First-principles data

formula & case & theory & remark & forward-barrier shift from zero-point motion with hydrogen [eV] & zero-point energy correction to the forward activation energy, with deuterium [eV] & zero-point energy correction to the reverse barrier for hydrogen [eV] & zero-point correction to the reverse barrier with deuterium [eV] & zero-point energy of the products minus that of the reactants, with hydrogen [eV] & ZPE correction to ΔE$_{rxn}$ with D in place of H [eV] \\
\hline
N3≡Ga• dangling bond near the SiO$_2$/GaN polar-face interfaces & 0.7 Å into the GaN from interface 1, the Ga face, (0001), of GaN against SiO2, total charge +1, reaction: Ga-H + H on an anion → bare Ga + H2 & r²SCAN & one path at one site in one model; the end is hardly a minimum; only H's modes are counted, with one too many at the saddle; not checked against measurements & -0.074 & -0.052 & 0.006 & 0.004 & -0.080 & -0.057 \\